r2SCAN gives an In atom (with a share of the trapped electrons; neighbours O at 2.05, 2.18, 2.19 and 2.30 Å; nearest metal In at 2.83 Å; 2.03 Å from the defect) at an O vacancy (charge 0; the missing O was bonded to 3 In; nearest metals In at 1.6 Å, In at 2.0 Å, In at 2.3 Å, In at 3.6 Å and In at 3.6 Å) in amorphous In-Zn oxide (In:Zn = 2:1) (remark: not checked against measurements; a learned potential made the glass; it may ionize in a larger cell; with the core hole its sign may differ) an In 1s XPS binding energy shift (initial-state approximation) referenced to the mean of all In sites in the defect-free film of 0.31 eV and an In 1s binding energy shift without final-state effects, relative to the same atom in the absence of the defect of 0.44 eV. r2SCAN predicts that an In atom (bonded to 5 O; 2.71 Å from the defect) at an O vacancy (charge +2; the missing O was bonded to 1 In and 2 Ga; nearest metals Ga at 1.8 Å, Ga at 2.2 Å, In at 2.7 Å, Ga at 3.5 Å and Ga at 3.5 Å) in In-Ga-O in the amorphous phase (In:Ga at. ratio 1:2) (remark: not checked against measurements; a learned potential made the glass; includes a lasting rearrangement of the glass; without the cell's charged background, about 0.2 eV higher per unit of positive charge; with the core hole its sign may differ) has an In 1s XPS binding energy shift (initial-state approximation) referenced to the mean of all In sites in the defect-free film of -0.08 eV and an In 1s binding energy shift without final-state effects, relative to the same atom in the absence of the defect of 0.03 eV. r2SCAN predicts that an In atom (bonded to 5 O and 1 H; to 6 O without the defect; 2.08 Å from the defect) at an O vacancy holding one H (charge +1; as H on metal; the missing O was bonded to 3 In and 1 Zn; nearest metals Zn at 1.9 Å, In at 2.2 Å, In at 2.4 Å, In at 2.6 Å and In at 3.5 Å) in In-Ga-Zn oxide (amorphous, 2:1:1 metal atomic ratio) (remark: not checked against measurements; a learned potential made the glass; without the cell's charged background, about 0.2 eV higher per unit of positive charge; with the core hole its sign may differ) has an In 1s XPS binding energy shift (initial-state approximation) referenced to the mean of all In sites in the defect-free film of -0.03 eV and an In 1s binding energy shift without final-state effects, relative to the same atom in the absence of the defect of 0.33 eV. r2SCAN predicts that an In atom (bonded to 5 O; 3.75 Å from the defect) at an O vacancy (charge 0; the missing O was bonded to 1 Ga and 3 Zn; nearest metals Ga at 1.6 Å, Zn at 1.7 Å, Zn at 2.5 Å, Zn at 2.6 Å and Zn at 3.7 Å) in amorphous InGaZnO4 of low density (5.24 g/cm³) (remark: not checked against measurements; a learned potential made the glass; with the core hole its sign may differ) has an In 1s XPS binding energy shift (initial-state approximation) referenced to the mean of all In sites in the defect-free film of 0.06 eV and an In 1s binding energy shift without final-state effects, relative to the same atom in the absence of the defect of 0.04 eV. r2SCAN predicts that an In atom (bonded to 5 O; to 6 O without the defect; 3.65 Å from the defect) at interstitial H (charge -1; as a hydroxyl; nearest metals Zn at 2.6 Å, In at 2.7 Å, In at 2.7 Å, In at 2.8 Å and Zn at 3.0 Å) in amorphous In-Ga-Zn oxide (In:Ga:Zn = 2:1:2) (remark: not checked against measurements; a learned potential made the glass; metals trap two of the electrons, and in HSE06 such forms are almost never as stable as charge +1; includes a lasting rearrangement of the glass; without the cell's charged background, about 0.2 eV higher per unit of positive charge; with the core hole its sign may differ) has an In 1s XPS binding energy shift (initial-state approximation) referenced to the mean of all In sites in the defect-free film of 0.01 eV and an In 1s binding energy shift without final-state effects, relative to the same atom in the absence of the defect of 0.14 eV. r2SCAN predicts that an In atom (bonded to 5 O; 3.03 Å from the defect) at an O vacancy holding two H (charge +2; as one H on metal and a hydroxyl; the missing O was bonded to 1 In, 1 Ga and 2 Zn; nearest metals Zn at 1.7 Å, Ga at 2.0 Å, Zn at 2.1 Å, In at 3.0 Å and Ga at 3.4 Å) in amorphous In-Ga-Zn oxide (In:Ga:Zn = 3:1:2) (remark: not checked against measurements; a learned potential made the glass; includes a lasting rearrangement of the glass; without the cell's charged background, about 0.2 eV higher per unit of positive charge; with the core hole its sign may differ) has an In 1s XPS binding energy shift (initial-state approximation) referenced to the mean of all In sites in the defect-free film of 0.25 eV and an In 1s binding energy shift without final-state effects, relative to the same atom in the absence of the defect of -0.53 eV. r2SCAN gives an In atom (neighbours O at 2.07, 2.10, 2.18, 2.20, 2.35 and 2.49 Å; nearest metal In at 2.94 Å; 3.03 Å from the defect) at interstitial H (charge +1; as a hydroxyl; nearest metals In at 2.6 Å, In at 2.6 Å, In at 2.9 Å, In at 3.0 Å and In at 3.2 Å) in amorphous In₂O₃ (remark: not checked against measurements; a learned potential made the glass; without the cell's charged background, about 0.2 eV higher per unit of positive charge; with the core hole its sign may differ) an In 1s XPS binding energy shift (initial-state approximation) referenced to the mean of all In sites in the defect-free film of 0.36 eV and an In 1s binding energy shift without final-state effects, relative to the same atom in the absence of the defect of 0.44 eV. r2SCAN predicts that an In atom (bonded to 6 O; 3.70 Å from the defect) at interstitial H (charge -1; as H on metal; nearest metals In at 1.8 Å, Zn at 2.1 Å, In at 2.6 Å, Zn at 2.8 Å and In at 3.0 Å) in amorphous In-Ga-Zn oxide (In:Ga:Zn = 4:1:1) (remark: not checked against measurements; a learned potential made the glass; usually not the lowest form at this charge; without the cell's charged background, about 0.2 eV higher per unit of positive charge; with the core hole its sign may differ) has an In 1s XPS binding energy shift (initial-state approximation) referenced to the mean of all In sites in the defect-free film of -0.09 eV and an In 1s binding energy shift without final-state effects, relative to the same atom in the absence of the defect of -0.01 eV.